DFT results

Within r2SCAN meta-GGA, intermetallic ZrMnNi6 (space group P4/mmm, No. 123) is found to have a magnetization of 0.71 T and a P(EF) of -53 %.